DFT results

r²SCAN+SOC gives Ti substituting for Nb (site 1 of 4) in Nb6WIr (space group Amm2) (1 in 24) a density of states within about 0.4 eV of the Fermi level of 0.722 states/eV per atom.
DFT (r2SCAN) gives Lu substituting for Ba (site 1 of 2) in 4H-BaCrO3 (space group P63/mmc) (1 in 8) (remark: not the ground state) a density of states within about 0.4 eV of the Fermi level of 0.414 states/eV per atom, a spin polarisation near the Fermi level of 100 %, a net spin moment of the cell of 17 μB and a largest spin moment on one atom of 2.345 μB.
DFT-PBEsol gives AlV$_{3}$Nb$_{2}$ (space group R-3m) a density of states within about 0.4 eV of the Fermi level of 1.068 states/eV per atom.
hybrid DFT (HSE06) predicts that Ag$_{2}$ScSb (space group P4/mmm) has a density of states within about 0.4 eV of the Fermi level of 0.213 states/eV per atom.
DFT-PBEsol predicts that substitutional Cu on the Co site (14-fold site) in Al$_{5}$Co$_{6}$Ge (space group Cmmm) (5.56% Cu) has a density of states within about 0.4 eV of the Fermi level of 0.542 states/eV per atom, a spin polarisation near the Fermi level of 16.98 %, a net spin moment of the cell of 4.662 μB and a largest spin moment on one atom of 0.371 μB.
hybrid DFT (HSE06) gives substitutional Ge on the Si site (site 1 of 2) in TaSiC$_{2}$ (space group Cm) (1 in 12) a density of states within about 0.4 eV of the Fermi level of 0.249 states/eV per atom.
WC gives SnGa$_{2}$Co$_{2}$ (space group P-3m1) a density of states within about 0.4 eV of the Fermi level of 0.742 states/eV per atom.
HISS gives Y5LuRu4Ni2 (space group I4/mmm) a density of states within about 0.4 eV of the Fermi level of 0.356 states/eV per atom and an energy of mixing from Y3Ru2Ni and Lu3Ru2Ni in the P4/mmm structure of 1.007 meV/atom.
rev-vdW-DF2 gives Ba6Cu3Al2Ga19 (space group P1) (close pair) (remark: doubtful) a density of states within about 0.4 eV of the Fermi level of 0.349 states/eV per atom.
DFT (r2SCAN) predicts that GaNb$_{2}$N (space group P6$_{3}$/mmc) (remark: doubtful: it relaxed to a cell whose proportions differ from the given one's by over 8%) has a density of states within about 0.4 eV of the Fermi level of 0.334 states/eV per atom.
r²SCAN+SOC predicts that neutral H at an interstitial site in Zn$_{2}$Ag$_{10}$Ba (space group P-1) (26-atom cell) has a density of states within about 0.4 eV of the Fermi level of 0.292 states/eV per atom.
DFT (r2SCAN) predicts that neutral antisite Ni on the Ga sublattice in Ga$_{2}$Ni$_{9}$As (space group P4/mmm) (48-atom cell) has a density of states within about 0.4 eV of the Fermi level of 0.700 states/eV per atom, a spin polarisation near the Fermi level of -40.79 %, a net spin moment of the cell of 9.743 μB and a largest spin moment on one atom of 1.012 μB.
optPBE-vdW gives ZnIr$_{6}$Ti$_{5}$ (space group C2/m) a density of states within about 0.4 eV of the Fermi level of 0.703 states/eV per atom.
DFT (LDA) predicts that InCa$_{6}$O$_{8}$ (space group Fm-3m) has a density of states within about 0.4 eV of the Fermi level of 0.644 states/eV per atom.
DFT (r2SCAN) predicts that NiCoTa$_{2}$Ti$_{4}$ (space group P4/mmm) has a density of states within about 0.4 eV of the Fermi level of 0.941 states/eV per atom and an energy of mixing from Ti2TaNi and Ti2TaCo in the P4/mmm structure of 0.789 meV/atom.
hybrid DFT (HSE06) predicts that Sc$_{3}$As$_{2}$Te (space group C2/m) has a density of states within about 0.4 eV of the Fermi level of 0.285 states/eV per atom.
optB86b-vdW gives a neutral N interstitial in Ba2Mg6Ge3 (space group P31m) (33-atom cell) a density of states within about 0.4 eV of the Fermi level of 0.372 states/eV per atom.
HSE03 predicts that a neutral Mg-on-Rh antisite (14-fold site) in MgRh3B (space group Amm2) (30-atom cell) has a density of states within about 0.4 eV of the Fermi level of 0.488 states/eV per atom.
r²SCAN+SOC gives substitutional Mg on the Ti site in Zn$_{6}$AgTi (space group P4/mmm) (1 in 4) a density of states within about 0.4 eV of the Fermi level of 0.337 states/eV per atom.
hybrid DFT (HSE06) gives neutral antisite Re on the Se sublattice (site 4 of 4) in ReWNb$_{2}$Se$_{8}$ (space group Pmm2) (24-atom cell) a density of states within about 0.4 eV of the Fermi level of 0.184 states/eV per atom, a spin polarisation near the Fermi level of 7.80 %, a net spin moment of the cell of 0.783 μB and a largest spin moment on one atom of 0.452 μB.
DFT (r2SCAN) predicts that neutral antisite Hf on the Ga sublattice (site 1 of 3) in Ga$_{6}$Fe$_{6}$Hf (space group Immm) (26-atom cell) has a density of states within about 0.4 eV of the Fermi level of 0.486 states/eV per atom, a spin polarisation near the Fermi level of 0.19 %, a net spin moment of the cell of 27.37 μB and a largest spin moment on one atom of 2.626 μB.
rVV10 gives Pt$_{2}$SnSTe$_{3}$Se$_{2}$ (space group Cm) (remark: doubtful: it relaxed to a cell whose proportions differ from the given one's by over 8%) a density of states within about 0.4 eV of the Fermi level of 0.352 states/eV per atom and an energy of mixing from SnPt2SSe5 and SnPt2STe5 in the Cm structure of 21.26 meV/atom.
hybrid DFT (HSE06) predicts that neutral C at an interstitial site in CuPdBaSb$_{2}$ (space group P4/nmm) (30-atom cell) has a density of states within about 0.4 eV of the Fermi level of 0.337 states/eV per atom.
DFT-PBEsol gives substitutional Fe on the Ni site in Al$_{4}$CuNiCo$_{2}$ (space group P4mm) (1 in 4) a density of states within about 0.4 eV of the Fermi level of 0.441 states/eV per atom, a net spin moment of the cell of 0.000 μB and a largest spin moment on one atom of 0.001 μB.